Computed values

Task: estimate the LAK on r²SCAN geometries result for an O atom (bonded to 1 In and 2 Ga; 2.69 Å from the defect) at an O vacancy holding two H (charge +2; as one H on metal and a hydroxyl; the missing O was bonded to 1 In, 1 Ga and 2 Zn; nearest metals Ga at 1.8 Å, In at 2.1 Å, Zn at 2.4 Å, Zn at 2.5 Å and In at 3.5 Å) in amorphous InGaZnO4 cooled from the melt at 270 K/ps (remark: such values missed their lab check; a learned potential made the glass).
Answer: nuclear quadrupole coupling constant C_Q of ¹⁷O 5.47 MHz

Q: What does DFT (PBEsol) give for interstitial Ta in diamond cubic Si (space group Fd-3m) (in the lowest form on its migration path) (remark: the same calculation in r2SCAN missed its lab check)?
A: The relaxation volume at charge +1, Fermi level at the top of the valence band is 7.1 Å3 and the relaxation volume (charge state +1, electron reservoir at the CBM) is 4.1 Å3.

Task: estimate the DFT (r2SCAN) result for CaPdCd (space group Pnma) (r2SCAN structure, axes b < a < c).
Answer: Sharvin conductance per unit area through the (001) plane 0.477 ×10¹⁵ S/m², Sharvin conductance per unit area through the (100) plane 0.439 ×10¹⁵ S/m², Sharvin conductance per unit area through the (010) plane 0.467 ×10¹⁵ S/m², Sharvin conductance per unit area through the (110) plane 0.501 ×10¹⁵ S/m², Sharvin conductance per unit area through the (101) plane 0.451 ×10¹⁵ S/m² and Sharvin conductance per unit area through the (011) plane 0.490 ×10¹⁵ S/m²

Q: What does a collision-limit estimate on ωB97M(2)//PBE0-D3(BJ) with Lindemann falloff give for the gas-phase reaction CoH(PF3)4 → Co(PF3)4 + H (remark: not checked against measurements; far from the other functionals)?
A: The log10 of an upper bound on the rate constant in s⁻¹ at 300 °C, in 100 Pa of N2 is -14.6.